{"formula": "CeVO₃", "sg": "#14", "xc": "HSE", "theoretical least direct gap [eV]": 2.71}
{"formula": "ordered ZnTe₀.₅Se₀.₅", "sg": "#115", "expt.": "ZnTe0.5Se0.5 (alloy, F-43m): band gap 2.3 eV", "xc": "GW (G0W0 from r²SCAN)", "theoretical least direct gap [eV]": 2.29, "quasiparticle weight at valence top": 0.78, "quasiparticle weight at conduction bottom": 0.80, "theoretical band gap with spin-orbit coupling [eV]": 2.06, "theoretical least direct gap with spin-orbit coupling [eV]": 2.06}